Calculated properties

DFT (r2SCAN) gives a (001)-oriented surface of IrAsTe [No. 198] (6.2 Å film) a surface energy per unit area of 1.04 J/m².

HSE12s gives a (010)-oriented surface of Ga5NiPdSr [No. 44] (14.2 Å film) (remark: doubtful: it includes the strain energy of another functional's geometry) a surface energy per unit area of 1.11 J/m².

DFT (LDA) predicts that the (11-20) surface of HgZn3S4 [P3m1] (3.9 Å film) (remark: doubtful: it includes the strain energy of another functional's geometry) has a surface energy per unit area of 0.40 J/m².

DFT (r2SCAN) predicts that a (100)-oriented surface of SnSrLi2Se4 [No. 121] (10.5 Å film) has a surface energy per unit area of 0.38 J/m².

DFT (r2SCAN) gives a (110)-oriented surface of Bi2SeO6 [No. 68] (5.3 Å film) a surface energy per unit area of 0.24 J/m².

PET-MAD-S 1.6 (machine-learned potential) gives a (100)-oriented surface of calcium hexafluorotitanate (CaTiF6) [No. 12] (12.3 Å film) a surface energy per unit area of 0.37 J/m².

r2SCAN+SOC predicts that the (100) surface of Sn3Si6C [Imm2] (7.8 Å film) (remark: doubtful: it includes the strain energy of another functional's geometry) has a surface energy per unit area of 0.87 J/m².

r2SCAN+D3(BJ)-ATM gives a (001)-oriented surface of Al3YO6 [No. 15] (10.2 Å film) a surface energy per unit area of 1.73 J/m².

DFT (PBEsol) gives the (100) surface of BaMg2AuSi [I4mm] (6.8 Å film) a surface energy per unit area of 0.96 J/m².

hybrid DFT (HSE06) predicts that a (001)-oriented surface of Pd5Fe2 [No. 15] (7.0 Å film) (remark: doubtful: it includes the strain energy of another functional's geometry) has a surface energy per unit area of 1.57 J/m².

hybrid DFT (HSE06) gives the (110) surface of Mn2FeGa [Fm-3m] (6.1 Å film) (remark: doubtful: it includes the strain energy of another functional's geometry) a surface energy per unit area of 1.33 J/m².

r2SCAN+SOC predicts that a (101)-oriented surface of GaRu3Ti2 [No. 123] (11.5 Å film) (remark: doubtful: it includes the strain energy of another functional's geometry) has a surface energy per unit area of 2.90 J/m².

DFT (r2SCAN) predicts that a (110)-oriented surface of BiAuSr2 [No. 225] (11.1 Å film) has a surface energy per unit area of 0.54 J/m².

TM gives a (010)-oriented surface of Sn2Ni [No. 62] (6.0 Å film) (remark: doubtful: it includes the strain energy of another functional's geometry) a surface energy per unit area of 0.99 J/m².

vdW-DF2 predicts that a (10-10)-oriented surface of Ga3PdRh2Sc3 [No. 189] (18.6 Å film) (remark: doubtful: it includes the strain energy of another functional's geometry) has a surface energy per unit area of 1.24 J/m².

DFT (r2SCAN) gives a (11-20)-oriented surface of GaZnTi [No. 194] (8.4 Å film) a surface energy per unit area of 1.54 J/m².

DFT (PBEsol) gives a (100)-oriented surface of Nb2TiAs [No. 82] (10.2 Å film) a surface energy per unit area of 2.35 J/m².

hybrid DFT (HSE06) predicts that a (110)-oriented surface of Pd8Mg [No. 139] (11.7 Å film) (remark: doubtful: it includes the strain energy of another functional's geometry) has a surface energy per unit area of 1.42 J/m².

hybrid DFT (HSE06) gives a (010)-oriented surface of Al3As2Sb [No. 31] (12.4 Å film) a surface energy per unit area of 0.64 J/m².

SevenNet-0 (machine-learned potential) predicts that the (11-20) surface of ZrNb3N4 [P-6m2] (7.5 Å film) has a surface energy per unit area of 1.70 J/m².

r2SCAN-L gives the (100) surface of BaIrPtGa2 [P4/nmm] (8.7 Å film) (remark: doubtful: it includes the strain energy of another functional's geometry) a surface energy per unit area of 0.94 J/m².

PET-OMat-S (machine-learned potential) gives a (100)-oriented surface of ThBa2S6 [No. 137] (8.2 Å film) a surface energy per unit area of 0.42 J/m².

DFT (r2SCAN) gives a (110)-oriented surface of AlCu2Ta [No. 99] (6.0 Å film) a surface energy per unit area of 2.11 J/m².

DFT (r2SCAN) gives a (001)-oriented surface of Pt3NbTi2 [No. 74] (11.8 Å film) a surface energy per unit area of 2.46 J/m².